Q: What does TASK give for interstitial H near the a-Al2O3/a-InGaZn4O7 interface (4.4 Å from interface 2 in a-InGaZn4O7, bonded to 1 O for q = +1 and to 1 In + 1 Zn for q = -1) (remark: one site in one model; shallow levels aren't counted; its depth differs with its charge)?
A: The stable charge state q at E_F = E_V (amorphous InGaZn4O7) is 1 e and the equilibrium defect charge in the n-type limit, E_F = E_C of amorphous InGaZn4O7 is -1 e.